We ran r²SCAN + a Boltzmann size-effect model on CaZn2Al2 (I4/mmm) ((001) top surface, current along [100], single crystal with fully diffuse surfaces) (remark: not checked against measurements; its bulk resistivity comes from a calculation that missed its lab check) and found that its ρ(295 K) of a square wire, w = h = 5 nm is 28.8 micro-ohm cm, its ρ(295 K) of a square wire, w = h = 10 nm is 18.2 micro-ohm cm and its ρ(295 K) of a square wire, w = h = 20 nm is 12.8 micro-ohm cm.
When the reaction 2 Ni(iPr-dad)2(g) + SiCl4(g) + 2 H2(g) → Ni2Si(s) + 4 iPr-dad(g) + 4 HCl(g) (iPr-dad: 1,4-diisopropyl-1,4-diazabutadiene) is calculated with rev-vdW-DF2 (remark: this method missed its lab check, putting depositions too far uphill), the E_elec(products) − E_elec(reactants) is 3.00 eV, the free energy change of the reaction at 200 °C, 1 bar of each gas is -0.11 eV, the free energy change of the reaction at 300 °C, 1 bar of each gas is -0.73 eV and the free energy change of the reaction at 400 °C, 1 bar of each gas is -1.34 eV.
When a substitutional Mg dopant in cubic tantalum (Im-3m) is calculated with r2SCAN, the relaxation volume in a 216-site supercell is 1.4 Å³, the shortest defect–Ta distance is 2.93 Å and the Q_Bader(Mg), defect atom is 1.53 e.
We ran PBEsol on rescaled r²SCAN geometries on the Si_Cu + C_i defect complex in cubic copper (Fm-3m) (108-site supercell) (remark: not checked against measurements) and found that its binding energy E_b in the most energetically favorable arrangement identified (positive values indicate attraction) is 0.066 eV.
We ran r²SCAN+rVV10 on a bilayer of α-In2Se3-type In2S3 (fourfold side up) on α-In2Se3-type In2S3 (fourfold side down) midway between AbBcA BaCcB and AbBcA CbAaC stacking (sites lettered from the bottom, anions in capitals, doped by two symmetric gates, carriers at 300 K, atoms held fixed) (remark: not checked against measurements) and found that its electronic free energy relative to AbBcA BaCcB stacking with 3×10¹³ holes per cm² is 21.29 meV per unit cell, its electronic free energy relative to AbBcA BaCcB stacking with 1×10¹³ holes per cm² is 21.49 meV per unit cell, its electronic free energy relative to AbBcA BaCcB stacking with 0.3×10¹³ holes per cm² is 21.49 meV per unit cell, its electronic free energy relative to AbBcA BaCcB stacking with no carriers is 21.48 meV per unit cell, its electronic free energy relative to AbBcA BaCcB stacking with 0.3×10¹³ electrons per cm² is 21.49 meV per unit cell and its electronic free energy relative to AbBcA BaCcB stacking with 1×10¹³ electrons per cm² is 21.48 meV per unit cell.
We ran HSE06 ΔSCF on r²SCAN+rVV10 geometries on a C atom (in C3H10NOSi; bonded to 3 H and Si) of the adsorbed product of the step O-SiMe2(NMe2)* + H2O → O-SiMe(NMe2)(OH)* + CH4 (earlier: SiMe2(NMe2)2 binds at O-H and loses NMe2 as HNMe2) on silanol-terminated SiO2 (α-cristobalite, (101) face) with 4.9 single ≡Si–OH sites per nm² (coverage 0.61 per nm²) (remark: not checked against measurements; the product may have lower forms) and found that its carbon 1s core-level shift (CLS) vs. the C atom with 3 H and one Si as nearest neighbours in the free SiMe2(NMe2)2 molecule is 0.57 eV.
When the band of the O-H stretch of weakly hydrogen-bonded OH bonded to three La (one mode per cell) on hydroxylated hexagonal La2O3(0001) with 10.0 × 10¹⁴ OH per cm² (1.2 nm² cell) is calculated with r²SCAN+rVV10 (remark: such values missed their lab check in r2SCAN+rVV10; one of several forms of this termination), the harmonic wavenumber is 3719 cm^-1 and the ω_harm (D in place of H) is 2707 cm^-1.
We ran r²SCAN + T-matrix and Boltzmann transport on Ga substituting for B in cubic boron nitride (neutral, 1e20 defects/cm³) (remark: this method missed its lab check) and found that its average phonon-defect scattering rate at 3 THz due to the mass difference only is 0.62 ns⁻¹, its average phonon-defect scattering rate at 4 THz due to the mass difference only is 2.5 ns⁻¹, its average phonon-defect scattering rate at 6 THz due to the mass difference only is 29 ns⁻¹, its average phonon-defect scattering rate at 8 THz due to the mass difference only is 390 ns⁻¹, its average phonon-defect scattering rate at 12 THz due to the mass difference only is 110 ns⁻¹ and its average phonon-defect scattering rate at 16 THz due to the mass difference only is 64 ns⁻¹.
When interstitial O2 in a-InGaZnO4 (cooling rate 270 K/ps) (at a site beside a void where it rests at charge 0 as a triplet O2 molecule, with O bonded to In at 2.60 Å, and O bonded to Zn at 2.37 Å) is calculated with HSE06 (relaxed in HSE06) (remark: a learned potential made the glass; not checked against measurements, and a related check on crystals missed; one site in one model), the (0/−2) transition level below the conduction band is 0.82 eV, the (0/−1) acceptor level below the conduction band is 1.03 eV and the (−1/−2) double acceptor level below the conduction band is 0.62 eV.
When the reaction 1/2 [IrCl3]2(g) + 3/4 N2H4(g) → Ir(s) + 3/4 N2(g) + 3 HCl(g) is calculated with optB88-vdW//rev-vdW-DF2 (remark: this method missed its lab check, putting depositions too far uphill), the E_elec(products) − E_elec(reactants) is -1.94 eV, the free energy change of the reaction at 200 °C, 1 bar of each gas is -3.88 eV, the free energy change of the reaction at 300 °C, 1 bar of each gas is -4.21 eV and the free energy change of the reaction at 400 °C, 1 bar of each gas is -4.54 eV.
When a polar o-phase (Pca21) Hf0.5Zr0.5O2 (011) film with 8 layers of metal ions and vacuum on both sides (polar axis c, Hf and Zr in alternate planes, with 2 × (F⁻ added on the positive face and O replaced by F on the negative face) per 37 Å² cell, faces named by its polarization as cut) is calculated with PBEsol on r²SCAN+rVV10 geometries (remark: not checked against measurements), the total energy of the corresponding bulk phase relative to the bulk m-phase (P21/c) is 55.2 meV per cation.
When orthorhombic TiRuSi (Ima2) (r2SCAN structure, axes c < a < b) is calculated with LAK, the a-axis ρ₀λ figure of merit in the constant-mean-free-path approximation is 19.5 ×10⁻¹⁶ Ω m², the b-axis ρ₀λ figure of merit in the constant-mean-free-path approximation is 69.3 ×10⁻¹⁶ Ω m², the product of bulk resistivity and electron mean free path for current along c, with constant mean free path is 54.3 ×10⁻¹⁶ Ω m² and the ρ×λ figure of merit (constant mean free path, from the isotropic average of the conductivity tensor) is 35.7 ×10⁻¹⁶ Ω m².
We ran ωB97M-V/SMD//B3LYP-D4 with 12 explicit outer waters plus a DLPNO-CCSD(T) correction found without them on the aqueous equilibrium [SbF3(OH)]⁻ + HF ⇌ [SbF4(H2O)]⁻ (remark: not checked against measurements, and ωB97M-V/SMD's mean absolute error on binding constants is 1.8 log units) and found that its log10 equilibrium constant (25 °C) is 5.2.
When the F dopant at the O site of amorphous In-Zn-O with cation ratio In:Zn = 5:1 (at an O site originally bonded to In at 2.04 Å, In at 2.11 Å, In at 2.15 Å, Fermi level at the conduction band minimum, against ½F2 and ½O2) is calculated with r2SCAN (remark: a learned potential made the glass; not checked against measurements; one site in one model; in a larger cell the conduction band may take its electrons; includes a lasting rearrangement of the glass), the formation energy in charge state -1 is 1.98 eV.
When W on Mo's site beside an adatom of H in free-standing monolayer 2H-MoSe2 is calculated with dielectric-dependent range-separated hybrid r²SCAN (remark: the same atoms are lower as another defect; such values missed their lab check), the (+1/0) donor level above the valence band is 1.11 eV, the (+1/0) donor level below the conduction band is 1.32 eV, the position of the +1/0 defect transition level relative to E_vac is -4.87 eV, the (0/−1) acceptor level above the valence band is 2.00 eV, the (0/−1) acceptor level below the conduction band is 0.44 eV and the position of the 0/-1 defect transition level relative to E_vac is -3.99 eV.
We ran r2SCAN on an ordered alloy with Zn substituting for 1 of 8 Al atoms in aluminum nitride (P63mc) (wurtzite structure, neutral Al7ZnN8 cell of symmetry P3m1, in tension along [0001], other stresses relaxed) and found that its transverse strain along [2-1-10] at 15% tensile strain is -1.5 %, its transverse strain along [2-1-10] at 15.6% tensile strain is -1.5 % and its transverse strain along [2-1-10] at 15.9% tensile strain is -1.5 %.
When one impact of a neutral 5 eV H atom on fluorinated m-HfO2(-111) slab with F coverage of 18.3 nm⁻² (incident along the normal, aimed at a point 0.1 Å from the highest Hf atom, on a line that passes 0.54 Å from F 1.8 Å above the top and 0.10 Å from Hf at the top, slab at 0 K, depths below the host's highest atom, negative above it) is calculated with r²SCAN molecular dynamics (remark: one trajectory, not a mean), the projectile nearest-neighbour distance after 11.8 fs is 1.40 Å, the projectile nearest-neighbour distance after 14 fs is 1.86 Å, the projectile nearest-neighbour distance after 21 fs is 1.90 Å, the projectile nearest-neighbour distance after 27.9 fs is 1.42 Å, the projectile nearest-neighbour distance after 34.8 fs is 2.17 Å and the projectile nearest-neighbour distance after 41.4 fs is 3.04 Å.
We ran r2SCAN on a Zn atom (bonded to 4 O; 2.06 Å from the defect) at an O vacancy (charge +2; the missing O was bonded to 1 Ga and 3 Zn; nearest metals Zn at 2.1 Å, Ga at 2.3 Å, Zn at 2.5 Å, Zn at 2.6 Å and Zn at 3.1 Å) in amorphous In-Ga-Zn oxide (In:Ga:Zn = 1:3:6) (remark: such values missed their lab check; a learned potential made the glass; includes a lasting rearrangement of the glass) and found that its ⁶⁷Zn NMR quadrupolar coupling parameter C_Q is 29.6 MHz and its electric field gradient asymmetry parameter is 0.38.
We ran r2SCAN on Fe migration by the vacancy mechanism in RuAl (Pm-3m) (on Al's site, paired with a vacancy of Al) and found that its Bader charge on Fe in the most stable configuration is 0.52 e, its m_Fe, lowest-energy state is 2.80 μ_B, its relaxation volume in the lowest-energy state is -1.7 Å³, its shortest Fe-Ru distance in the lowest-energy state is 2.53 Å and its shortest Fe-Al distance in the lowest-energy state is 2.98 Å.
We ran transition-state theory on r²SCAN on r²SCAN+rVV10 geometries on one H2 molecule in amorphous Al2O3 (remark: not checked against measurements; a learned potential made the glass; uncertain by an order of magnitude or more; a real film may be far more permeable) and found that its median log10 gas permeability over 5 cells (mol·m⁻¹·s⁻¹·Pa⁻¹, dilute limit, 25 °C) is -52.7, its median log10 gas permeability over 5 cells (mol·m⁻¹·s⁻¹·Pa⁻¹, dilute limit, 200 °C) is -38.3 and its median log10 gas permeability over 5 cells (mol·m⁻¹·s⁻¹·Pa⁻¹, dilute limit, 400 °C) is -31.1.
We ran RPBE//r²SCAN+rVV10 on the removal of one surface atom as MoCl5(g) on molybdenum (110) surface, bare before adsorption, with 10.7 × 10¹⁴ Cl atoms/cm² adsorbed (0.84 nm² cell) (remark: not checked against measurements; an upper bound) and found that its lowest removal energy found among the sites, with any ligands supplied by the surface is 3.73 eV.
When a pair made of a Na interstitial defect and a substitutional Pt dopant in diamond cubic silicon (Fd-3m) (net spin 0 μB at charge +1 and 1 μB at charge 0) is calculated with HSE06 (remark: the spin is unsure; other motions may carry the capture; the carrier changes its orbital on the way; such barriers missed their lab check, and real ones can be far lower), the ΔE_b for h⁺ capture (Marcus), initial charge state 0 is 0.24 eV.
We ran CCSD(T)//ωB97X-D3(BJ) on the gas-phase dissociative electron attachment e⁻ + InH3(NHMe2) → InH3⁻ + HNMe2 (remark: not checked against measurements) and found that its thermodynamic energy threshold E_thr at 0 K is 0.39 eV.
We ran r²SCAN ΔSCF on r²SCAN+rVV10 geometries on a surface Co atom (bonded to 9 Co, and to C and Pt of the adsorbate; 0.2 Å above the adsorbate-free surface's top heavy atom; one of 2 alike) beside reacted Pt(MeCp)Me3 (split into C7H10Pt (on Co) and 2 × CH3 (on Co)) on bare Co(0001) surface (coverage 1.19 per nm²) (remark: its lab check passed, but had no case like this; its calibration, in a metal, may not carry over; other products may be lower; about the mean of a spin-split line) and found that its Co 2p3/2 core-electron binding energy (CEBE) from E_F on a scale anchored to one measured line is 778.28 eV.